Task: estimate the a dielectric-dependent hybrid + SOC result for the interface of lead titanate with YGa0.5Lu0.5O3, pseudomorphic on LSAT(001) (remark: this method failed a lab check: barrier for electrons).
Answer: CBO (YGa0.5Lu0.5O3 − PbTiO3) 3.344 eV

Task: estimate the r²SCAN+rVV10 result for zinc telluride (110) with a neodymium oxytelluride (103) overlayer.
Answer: work of separation W_sep 0.62 J/m², shortest distance across the interface 2.00 Å and interface dipole -1.31 eV